W4Ge3Si5 in Cm
functional: PET-MAD-S 1.6 (machine-learned potential)
average volume per atom: 14.0 Å³/atom

ordered W$_{0.5}$Mo$_{0.5}$N in Pmc2$_{1}$
functional: PET-MAD-S 1.6 (machine-learned potential)
average volume per atom: 10.1 Å³/atom

ordered Hf$_{0.25}$Zr$_{0.75}$S$_{2}$ in P$\bar{4}$m2
functional: r2SCAN+D3(BJ)
lowest optical phonon frequency at Γ (imaginary shown as negative): -74.05 1/cm

Y2HfTiO7 (yttrium hafnium titanium oxide) in #8, biaxially strained by +0.5% in the (100) plane
functional: DFT (PBE)
calculated bandgap: 4.26 eV

zirconium germanate in P$\bar{4}$m2
functional: MACE-MPA-0 (machine-learned potential)
lowest optical phonon frequency at Γ (imaginary shown as negative): -69.07 1/cm

Mo$_{2}$Ta$_{2}$O$_{11}$ in R$\bar{3}$m
functional: PBE+D3(BJ)
remark: without LO-TO splitting
highest-frequency Γ mode without LO–TO splitting: 1027 1/cm

ZrAl$_{2}$CaO$_{6}$ in P4/mmm
functional: PW91
hole conductivity effective mass (directional harmonic mean): 0.778 m_0

Ti2CrC2N in I4mm
functional: WC
remark: doubtful: it includes the strain energy of another functional's geometry
ΔE$_{f}$: -1.01 eV/atom